bare wurtzite ZnO(10-10), surface Zn atom (bonded to 3 O, and to Cl of the adsorbate; 0.1 Å below the adsorbate-free surface's top heavy atom) beside the adsorbed product of the step Si2Cl6 → SiCl3* + SiCl3* (SiCl3 = trichlorosilyl), coverage 0.75 per nm² by r2SCAN on r2SCAN+rVV10 geometries (remark: the product may have lower forms) → Bader charge of Zn (ground state) 1.25 e, Bader charge of Zn (with the core hole, counting its charge) 1.83 e
an extra Zn atom in amorphous MoN, relaxed from the largest voids, mean over sites by r2SCAN (remark: a learned potential made the glass) → Bader charge of Zn (at rest) 0.78 e, Bader volume of Zn (at rest) 11.0 Å³, magnetic moment of Zn (at rest) 0 μB, distance from Zn to its nearest atom (at rest) 1.99 Å
low-cristobalite SiO2 (101) facet terminated by single silanols at 4.9/nm², Zn atom (bonded to 2 O of the surface) of the adsorbed product of the step O-ZnCl* + H → O-Zn* + HCl (earlier: ZnCl2 binds at O-H and loses Cl as HCl), surface coverage 0.61 nm⁻² by r2SCAN on r2SCAN+rVV10 geometries (remark: the product may have lower forms) → Bader charge of Zn (ground state) 0.71 e, Bader charge of Zn (with the core hole, counting its charge) 1.37 e, local spin moment of Zn (ground state) 0.33 μB, local spin moment of Zn (with the core hole) 0.37 μB, adsorbate's gain of Bader electrons with the core hole (which overstates the charge transfer) 0.34
an extra Zn atom in amorphous La2Si2O7, charge 0, mean over cells' lowest sites by r2SCAN (remark: a learned potential made the glass) → Bader charge of Zn 0.19 e, net spin moment 0.0 μB
Ti2CN (I4_1/amd, tetragonal), Zn substituting for Ti, ordered alloy by r2SCAN → Bader charge of Zn 1.10 e, magnetic moment of Zn 0 μB, relaxation volume 1.3 Å³, shortest Zn-C distance 2.13 Å, shortest Zn-N distance 2.22 Å
interstitially incorporated Zn in amorphous MgSiO3, charge state 0, averaged over the lowest-energy site in each cell by r2SCAN (remark: a learned potential made the glass) → Bader charge of Zn 0.08 e, net spin moment 0.0 μB
RuTi (Pm-3m, cubic), Zn diffusion via vacancies, substitutional on the Ru site, paired with V_Ru by r2SCAN → Bader charge of Zn (in the lowest state) -0.58 e, magnetic moment of Zn (in the lowest state) 0 μB, relaxation volume (in the lowest state) -2.2 Å³, shortest Zn-Ti distance (in the lowest state) 2.66 Å, shortest Zn-Ru distance (in the lowest state) 3.02 Å
bare Ge(100) in the p(2×2) buckled-dimer reconstruction, Zn atom (bonded to 2 Ge of the surface) of the adsorbed product of the step ZnEt* → Zn* + Et* (earlier: ZnEt2 dissociates at its bond to Et), surface coverage 0.78 nm⁻² by r2SCAN on r2SCAN+rVV10 geometries (remark: the product may have lower forms) → Bader charge of Zn (ground state) 0.31 e, Bader charge of Zn (with the core hole, counting its charge) 0.56 e, adsorbate's gain of Bader electrons with the core hole (which overstates the charge transfer) 0.64